DFT results

trigonal PbAlGeH (P3m1) / DFT-PBEsol (remark: doubtful: two programs disagree under PBEsol) / atomic volume: 18 Å^3/atom
monoclinic ordered Mg0.5Cd0.25Zn0.25O (Cm) / DFT-PBE / lattice parameter along the a axis: 12.26 angstrom / b-axis length: 3.367 angstrom / length of lattice vector c: 5.864 angstrom
monoclinic ordered Hf0.5Zr0.5Se2 (C2/m) / PET-MAD-S 1.6+D3(BJ) (machine-learned potential) / atomic volume: 25 Å^3/atom
rhombohedral ordered In0.5Ga0.5P0.25As0.75 (R3m), neutral H_i, relative to the pure elements, supercell of 32 atoms / PBEsol+D3(BJ) (remark: doubtful: it includes the strain energy of another functional's geometry) / ΔEf: 1.4 eV
zinc-blende Si0.5Ge0.5, Al_Si, 1 in every 16 substituted / PW91 (remark: doubtful: it includes the strain energy of another functional's geometry) / substitutional energy: 0.2 eV
cubic ordered Ba0.75Sr0.25F2 (Pm-3m) / PET-MAD-S 1.6+D3(BJ) (machine-learned potential) / G_VRH: 30.44 GPa / Young's modulus E in the Hill approximation: 78.95 GPa / Γ-point frequency of the computational cell's topmost phonon branch: 331.8 cm^-1 / energy of mixing ΔE_mix (reference states: BaF2 and SrF2, both in space group Fm-3m): 12.01 meV/atom / Voigt-Reuss-Hill Poisson ratio ν_VRH: 0.297 / longitudinal sound velocity vl (polycrystalline): 4.670 km s⁻¹
tetragonal BaMnCoAs2 (I-4m2) / SevenNet-l3i5 (machine-learned potential) / E_form: -0.6 eV/atom
HgSnN2 (R3m) / DFT-PBEsol / atomic volume: 16 Å^3/atom
monoclinic Ta2WS6 (Cm) / PBE+D3(BJ) / lattice parameter along the a axis: 5.641 angstrom / b-axis length: 9.772 angstrom / length of lattice vector c: 6.216 angstrom / crystal density: 7.507 g/cm^3 / mean nearest-neighbor separation: 2.428 angstrom / ∠(a, c) of the conventional cell: 107.6 deg
rhombohedral PbSnPCl (R3m), S_P, 1 in every 7 substituted / DFT-PBEsol / electronic DOS in a window of about ±0.4 eV centered on the Fermi energy: 0.149 states/eV per atom
CaBAs (C2/m), (010) surface, 7.1 Å film / DFT-PBEsol / work function Φ: 3.4 eV
hexagonal NiAl (P6/mmm), (10-11) facet, 4.8 Å slab / DFT (LDA) / surface formation energy: 2.6 J m⁻²